Calculated properties

r²SCAN run on CoRhNi10 (I4/mmm) finished: net magnetic moment = 0.87 μB/atom
r²SCAN run on ordered PdSi1.5Ge0.5 (Pn-3m) finished: volume = 16.5 Å³/atom